First-principles data

According to HSE06 on r2SCAN geometries, the metal atom (of those within 4 Å) whose 1s level changes most at an O vacancy (charge +2) in amorphous InGaZnO4 (a-InGaZnO4) (remark: such values missed their lab check; a learned potential made the glass; some sites include a lasting rearrangement of the glass) has an arithmetic mean of the unsigned ⁶⁷Zn quadrupole couplings C_Q (eQV_zz/h) at 32 such zinc sites of 36.4 MHz, a smallest absolute ⁶⁷Zn NQCC (C_Q) of 32 sites with Zn in that position of 11.6 MHz, a highest absolute value of C_Q(⁶⁷Zn) across 32 Zn-occupied sites of 59.0 MHz, a 1σ scatter of absolute ⁶⁷Zn C_Q values over 32 sites occupied by Zn of 14.4 MHz, a size of the quadrupole coupling C_Q of ⁶⁷Zn (mean over the 12 sites where it's bonded to 3 O) of 50.7 MHz and a size of the quadrupole coupling C_Q of ⁶⁷Zn (mean over the 20 sites where it's bonded to 4 O) of 27.8 MHz.

According to r2SCAN meta-GGA, the metal atom (of those within 4 Å) whose 1s level changes most at interstitial H (charge +1) in amorphous multicomponent oxide with In, Ga and Zn cations in a mole ratio of 1:3:6 (remark: such values missed their lab check; a learned potential made the glass; some sites aren't minima in HSE06; some sites include a lasting rearrangement of the glass) has an arithmetic mean of the unsigned ⁶⁷Zn quadrupole couplings C_Q (eQV_zz/h) at 10 such zinc sites of 31.2 MHz, a smallest absolute ⁶⁷Zn NQCC (C_Q) of 10 sites with Zn in that position of 2.5 MHz, a highest absolute value of C_Q(⁶⁷Zn) across 10 Zn-occupied sites of 55.1 MHz, a 1σ scatter of absolute ⁶⁷Zn C_Q values over 10 sites occupied by Zn of 18.2 MHz, a size of the quadrupole coupling C_Q of ⁶⁷Zn (mean over the 3 sites where it's bonded to 3 O) of 54.3 MHz and a size of the quadrupole coupling C_Q of ⁶⁷Zn (mean over the 5 sites where it's bonded to 4 O) of 25.8 MHz.

At the r2SCAN meta-GGA level, the nearest metal to an H on metal at an O vacancy holding one H (charge -1; with two electrons trapped on metals) in amorphous Ga-Zn oxide (Ga:Zn = 1:5) (remark: such values missed their lab check; a learned potential made the glass; some sites may ionize in a larger cell; most sites are probably less stable than at charge +1) shows an arithmetic mean of the unsigned ⁶⁷Zn quadrupole couplings C_Q (eQV_zz/h) at 5 such zinc sites of 18.5 MHz, a smallest absolute ⁶⁷Zn NQCC (C_Q) of 5 sites with Zn in that position of 10.8 MHz, a highest absolute value of C_Q(⁶⁷Zn) across 5 Zn-occupied sites of 25.5 MHz and a 1σ scatter of absolute ⁶⁷Zn C_Q values over 5 sites occupied by Zn of 6.0 MHz.

At the LAK on r2SCAN geometries level, a metal with a share of the trapped electrons at an O vacancy holding one H (charge -1; with two electrons trapped on metals) in amorphous In-Ga-Zn oxide (In:Ga:Zn = 5:1:6) (remark: such values missed their lab check; a learned potential made the glass; most sites may ionize in a larger cell; most sites are probably less stable than at charge +1) shows an arithmetic mean of the unsigned ⁶⁷Zn quadrupole couplings C_Q (eQV_zz/h) at 5 such zinc sites of 13.7 MHz, a smallest absolute ⁶⁷Zn NQCC (C_Q) of 5 sites with Zn in that position of 7.7 MHz, a highest absolute value of C_Q(⁶⁷Zn) across 5 Zn-occupied sites of 19.6 MHz and a 1σ scatter of absolute ⁶⁷Zn C_Q values over 5 sites occupied by Zn of 4.9 MHz.